Computed values

With anisotropic Eliashberg theory in r2SCAN, we obtain for Ga3CoYGe (I4mm) a superconducting temperature by anisotropic Eliashberg theory in r2SCAN of 0.0 K.
Calculations on Nb2TiC2 (C2/c) with anisotropic Eliashberg theory in r2SCAN yield a superconducting temperature by anisotropic Eliashberg theory in r2SCAN of 6.2 K.
With anisotropic Eliashberg theory in r2SCAN, we obtain for Sc4Ir7Si6 (Im-3m) a superconducting temperature by anisotropic Eliashberg theory in r2SCAN of 0.0 K.